TiPtPdAu (space group I-4m2) | PBEsol | formation enthalpy -0.68 eV/atom